Calculations on a (11-20) slab of GaAl2N3 (space group P-3m1) (film thickness 4.4 Å) with DFT (PBEsol) yield a γ_surf of 3.14 J/m2. Calculations on a (010) slab of TaWO4 (space group Cmmm) (film thickness 14.2 Å) with DFT (LDA) (remark: doubtful: it includes the strain energy of another functional's geometry) yield a γ_surf of 1.69 J/m2. With DFT (PBEsol), we obtain for a (10-10) slab of CoAg (space group R-3m) (film thickness 6.2 Å) a γ_surf of 1.27 J/m2. With SevenNet-l3i5 (machine-learned potential), we obtain for a (100) slab of orthorhombic nickel monogermanide (space group Pnma) (film thickness 5.4 Å) a γ_surf of 1.14 J/m2. With optB88-vdW, we obtain for a (001) slab of CaAgZn (space group C2/m) (film thickness 5.3 Å) (remark: doubtful: it includes the strain energy of another functional's geometry) a γ_surf of 0.95 J/m2. With revPBE, we obtain for the (100) surface of Cu2NCl (space group C2) (7.1 Å film) (remark: doubtful: it includes the strain energy of another functional's geometry) a γ_surf of 0.46 J/m2. With DFT (PBEsol), we obtain for a (10-11) slab of GST-124 (GeSb2Te4) (space group R-3m) (film thickness 7.3 Å) a γ_surf of 0.34 J/m2. With DFT (r2SCAN), we obtain for the (111) surface of Cs2PtI6 (space group Fm-3m) (19.5 Å film) a γ_surf of 0.08 J/m2. With DFT (LDA), we obtain for the (100) surface of WMoSi4 (space group C2/m) (3.9 Å film) a γ_surf of 2.71 J/m2. Calculations on a (100) slab of TiVO4 (space group Cmmm) (film thickness 12.9 Å) with DFT (PBEsol) yield a γ_surf of 0.42 J/m2. Calculations on a (010) slab of BiInS3 (space group P21/m) (film thickness 3.9 Å) with optB88-vdW (remark: doubtful: it includes the strain energy of another functional's geometry) yield a γ_surf of 0.39 J/m2. Calculations on the (11-20) surface of L11 NiCu (space group R-3m) (6.2 Å film) with MACE-MPA-0 (machine-learned potential) yield a γ_surf of 2.05 J/m2.